| Crystal | Space group | Theory | Bulk modulus [GPa] | observed |
|---|---|---|---|---|
| tetragonal AlCuNi2 | P4/mmm | HISS | 181 | - |
| tetragonal MoO4Pb | I4_1/amd | PET-MAD-S 1.6 (machine-learned potential) | 68 | MoO4Pb (I41/a): bulk modulus = 72 GPa |
| tetragonal AlIn2Mn5 | I4/mmm | rVV10 | 122 | - |
| rhombohedral Ag3CuF8 | R-3m | PET-MAD-S 1.6 (machine-learned potential) | 99 | - |